Computed values

HSE06 on r2SCAN+rVV10 geometries predicts that rock salt Al0.67Sc0.33N with C on 4.17% of the anion sites and O on 4.17% of the anion sites (stress-free, one quasi-random Al32Sc16C2N44O2 cell) (remark: the same calculation in r2SCAN+rVV10 missed its lab check) has an energy relative to the wurtzite phase of 126.6 meV per formula unit. PBEsol on r2SCAN+rVV10 geometries predicts that FE Hf₀.₅Zr₀.₅O₂(001) (Pca2_1) between Si-terminated CoSi₂(001) plates with no voltage across them (8 cation planes thick, ordered alloy, fluorite-type CoSi2 strained to fit the film, abrupt single-domain model, polarization counted from cubic fluorite, with 1/2 O removed and 1/2 N added for each outermost cation at its top interface, polarized toward the top interface) (remark: not checked against measurements; the electrode is strained by up to 5.1%; includes any change in the interface's reconstruction) has an energy change from the stoichiometric interface (relative to O2 and N2 at 0 K, uncorrected) of 3.20 eV per O replaced. r2SCAN+rVV10 on r2SCAN geometries gives cleavage fracture along a (111) sheet of H_i defects in Rh (Fm3̄m, #225) (8.0 H per nm² or 1 per 2 primitive cells of the plane, neutral cell, cut between atomic planes 2.19 Å apart) (remark: not checked against measurements) a change in the rigid work of separation per H atom (from the pure crystal's) of -0.70 eV, a peak traction (in rigid separation, estimated at r2SCAN's peak opening) of 31.4 GPa and a relative change in the peak traction (from the pure crystal's, estimated at r2SCAN's peak opening) of -15.2 %. DD-PBE0 on HSE06 geometries predicts that the (C_Si + O_C) complex in 3C-SiC (3C polytype, charge +1, spin 1/2, about C3v symmetry, nucleus: C with 4 Si at 1.87 to 1.89 Å, 3.55 Å from the atom with the most spin, mean of 3 alike) has an isotropic ¹³C hyperfine coupling a of 8.78 MHz, an axial ¹³C hyperfine coupling b (A∥ = a + 2b) of 0.20 MHz and a net spin on the atom (in its Voronoi cell) of 0.001 electrons. r2SCAN molecular dynamics predicts that the recoil ejection of AlF from the surface of initially bare Al(110), then modified (added F: 13.3 per nm²) (kick along the outward normal to the group AlF as a whole with ligands that it shared with its neighbours, which has 1 Al-Al, 5 Al-F and 1 F-Al bonds to the surface and whose Al lies 2.37 Å below the highest atom, 0.90 nm² cell at 0 K, one trajectory after a recoil of 12.36 eV) has a kinetic energy of the AlF along the normal (at 103 fs) of 0.82 eV and a kinetic energy of the AlF along the normal (at 129.15 fs) of 0.75 eV. DFT (r2SCAN) predicts that an O atom (neighbours Ga at 1.81 Å (which has 3 O), In at 2.12 Å (6 O), In at 2.25 Å (5 O); 3.59 Å from the defect) at an O vacancy (charge +1; the missing O was bonded to 2 In, 1 Ga and 1 Zn; nearest metals Zn at 1.9 Å, Ga at 2.0 Å, In at 2.5 Å, In at 2.7 Å and Ga at 3.2 Å) in a-InGaZnO (In:Ga:Zn = 4:1:1) (remark: a learned potential made the glass; the structure isn't a minimum in HSE06; this form is never the stable one in HSE06) has a net s spin on the atom (in its PAW sphere) of 0.004 electrons and a net p spin on the atom (in its PAW sphere) of 0.078 electrons. DFT (r2SCAN) gives PtAl₂ (Fm3̄m, #225) (fluorite-type structure, under a constant hydrostatic tension of 2 GPa, in tension along [111], other stresses relaxed, stress and strain counted from the hydrostatic state) a transverse strain (perpendicular to the load and to [1-10], at 15% tensile strain) of -5.0 %. ωB97X-D3(BJ) predicts that the gas-phase ligand-exchange reaction SiH₂(CH₃)₂ + AlH₃ → SiH₃CH₃ + AlH₂(CH₃) has an activation entropy at 298 K and 1 bar (from separated reactants, singlet path) of -149.2 J/(mol K) and a zero-point contribution to the activation enthalpy (from separated reactants, singlet path) of 13.1 kJ/mol.